triclinic C₇H₇IN₂O₃ (P1̄)
functional: r2SCAN+rVV10
elastic stiffness C45: -7.6 GPa
elastic stiffness C46: 2.0 GPa
elastic stiffness C56: -5.2 GPa

cubic BiSn₂In (Fm3̄m)
functional: r2SCAN+rVV10
mean Bader charge on indium atoms: 0.12 e
mean Bader charge on tin atoms: -0.02 e
mean Bader charge on bismuth atoms: -0.07 e

Hf4CuIn (P4/mmm)
functional: r2SCAN
density of states at the Fermi energy: 0.63 per eV per atom

LaNiAgSi2 (P4/nmm)
functional: r2SCAN
Ag 4d orbital occupancy per atom: 9.7
occupied Ag 4d band center relative to the Fermi level: -5.24 eV
Si 3p orbital occupancy per atom: 3.0
occupied Si 3p band center relative to the Fermi level: -3.01 eV

Y4ZnSn3 (Pmm2), 119Sn Mössbauer spectrum
functional: r2SCAN
mean isomer shift δ with respect to CaSnO₃ or SnO₂: 1.84 mm/s

hexagonal TiHfCSb (P6̄m2)
functional: r2SCAN
unscreened Drude plasma energy: 4.75 eV
minimum unscreened plasma energy over polarizations: 3.58 eV
lowest plasmon energy ħω_pl: 19.17 eV
Q_LSP (−ε′/ε″) at 633 nm: 0.17
solar absorptance of an opaque sample: 43 %
T_vis of a 10 nm film: 30 %

cubic AuV₆As (Pm3̄)
functional: r2SCAN
remark: With all its spins parallel, the crystal lies 19 meV per spin above this order in r2SCAN, which is far less than in the model. So its spins don't follow the model, and none of these values can be relied on
Curie-Weiss temperature θCW: -1030 K

Zr5InPb3 (P63/mcm)
functional: r2SCAN
ωp: 2.56 eV
rms electron group velocity at EF: 3.12 ×10⁵ m/s
interconnect figure of merit ρλ: 25.3 ×10⁻¹⁶ Ω m²
minimum plasma frequency: 1.92 eV
largest principal value of ωp: 3.51 eV
resistivity–mean free path product along the best axis: 15.3 ×10⁻¹⁶ Ω m²

monoclinic U₂CrTl₂S₆ (C2/m)
functional: r2SCAN+rVV10
electric field gradient Vzz at Tl: -9.00 ×10²¹ V/m²
thallium electric field gradient (EFG) asymmetry parameter: 0.08
electric field gradient Vzz at Cr: -2.29 ×10²¹ V/m²
chromium electric field gradient (EFG) asymmetry parameter: 0.10
Cr quadrupolar coupling magnitude: 8.29 MHz
highest Cr NQR frequency: 4.15 MHz

Ca2PdZn2P3 (P63/mmc)
functional: r2SCAN
unscreened Drude plasma energy: 3.12 eV
minimum unscreened plasma energy over polarizations: 0.35 eV
lowest plasmon energy ħω_pl: 15.22 eV
threshold photon energy ħω_ib for interband absorption: 0.51 eV
solar absorptance of an opaque sample: 65 %
T_vis of a 10 nm film: 55 %

orthorhombic Al₂AuLa (Cmcm)
functional: r2SCAN
shear modulus G: 46.1 GPa
E: 118 GPa
Poisson's ratio ν: 0.28
volumetric mass density: 7.63 g/cm³
inverse volume compressibility: 88.5 GPa
universal elastic anisotropy (AU): 0.43

rhombohedral SnGaAu₆ (R3̄)
functional: r2SCAN
Fermi-level DOS projected onto Au 5d orbitals (per eV per Au atom): 0.060
Fermi-level DOS projected onto Ga 4s orbitals (per eV per Ga atom): 0.096
Fermi-level DOS projected onto Ga 4p orbitals (per eV per Ga atom): 0.27
Fermi-level DOS projected onto Sn 5s orbitals (per eV per Sn atom): 0.087
Fermi-level DOS projected onto Sn 5p orbitals (per eV per Sn atom): 0.29

Sc2Ni4GaGe3 (P-4m2)
functional: r2SCAN
electric field gradient Vzz at Sc: 1.95 ×10²¹ V/m²
scandium electric field gradient (EFG) asymmetry parameter: 0.39
Sc quadrupolar coupling magnitude: 10.4 MHz
highest Sc NQR frequency: 2.19 MHz
electric field gradient Vzz at Ga: -4.62 ×10²¹ V/m²
gallium electric field gradient (EFG) asymmetry parameter: 0.00

triclinic PuAg₂SrCl₈ (P1̄)
functional: r2SCAN+rVV10 shifted to the HSE06 gap
computed energy difference ΔE (absorption onset minus band gap): 0.01 eV
threshold energy for direct absorption of 10 per micrometer: 1.38 eV
α at 589 nm (direct transitions only): 10 per μm
ideal solar conversion efficiency of a 0.5 micron thick PV cell without phonon-assisted absorption: 32.5 %

monoclinic Sn₂AgBrCl₄ (C2/m)
functional: r2SCAN+rVV10
electron effective mass mn* (density of states): 1.2 mₑ
CB effective density of states at 300 K: 3.3e+19 cm⁻³
energy offset of the second conduction band from the first: 0.10 eV
mh*: 0.92 mₑ
density of states effective mass of holes: 1.1 mₑ
valence band effective density of states Nv at 300 K: 3e+19 cm⁻³

orthorhombic Al₂PdHf (Cmcm)
functional: r2SCAN
colour parameter L*: 79
color coordinate a*: -1
b* coordinate in CIELAB colour space: 5
CIELAB chroma C*: 5

monoclinic ThAsO₄Br (C2/m)
functional: r2SCAN
nearest-neighbour As–O distance: 1.66 Å
nearest-neighbour Th–O distance: 2.27 Å
nearest-neighbour Th–Br distance: 3.00 Å

triclinic WTa₃Ti₂ (P1̄)
functional: r2SCAN
elastic stiffness C45: 4.0 GPa
elastic stiffness C46: -3.1 GPa
elastic stiffness C56: -6.0 GPa

tetragonal Rh₅TiSi (P4/mmm)
functional: r2SCAN
Fermi-level DOS projected onto Ti 3d orbitals (per eV per Ti atom): 0.62
Fermi-level DOS projected onto Rh 4d orbitals (per eV per Rh atom): 0.68
Fermi-level DOS projected onto Si 3p orbitals (per eV per Si atom): 0.26

BiSb5 (Cc), 121Sb Mössbauer spectrum
functional: r2SCAN+rVV10
site-averaged isomer shift δIS (rel. to InSb): -2.56 mm/s

rhombohedral CuPt₂Si₄ (R3̄m)
functional: r2SCAN
volume-normalised absorption cross-section of a small spherical particle in water over 400–700 nm: 18 μm²/μm³
volume-normalised absorption cross-section of a small spherical particle in water over 700–1350 nm: 6.4 μm²/μm³

Pd12In3Ge (P4/mmm)
functional: r2SCAN
Pd 4d orbital occupancy per atom: 9.3
occupied Pd 4d band center relative to the Fermi level: -2.55 eV
In 5s orbital occupancy per atom: 1.1
occupied In 5s band center relative to the Fermi level: -5.96 eV
In 5p orbital occupancy per atom: 1.9
occupied In 5p band center relative to the Fermi level: -3.62 eV

orthorhombic SnCoSb (Pmn2₁), 119Sn Mössbauer spectrum
functional: r2SCAN
Sn isomer shift relative to CaSnO₃ or SnO₂: 2.19 mm/s
electric quadrupole splitting at the tin nucleus: 1.72 mm/s
electric field gradient Vzz at Sn: -20.6 ×10²¹ V/m²

hexagonal Sn₃PdY₃Ge₂ (P6̄2m)
functional: r2SCAN
Y 4d orbital occupancy per atom: 2.1
occupied Y 4d band center relative to the Fermi level: -2.65 eV
Pd 4d orbital occupancy per atom: 9.3
occupied Pd 4d band center relative to the Fermi level: -3.82 eV
Sn 5s orbital occupancy per atom: 1.4
occupied Sn 5s band center relative to the Fermi level: -7.58 eV